Computed values

crystal  symmetry  case  theory  LDA equilibrium volume [Å^3/atom]  E_f (LDA) [eV atom⁻¹]
Ca18Mg5PtO24  P-1, No. 2  compare: mixture  DFT (LDA)  12.19  -3.076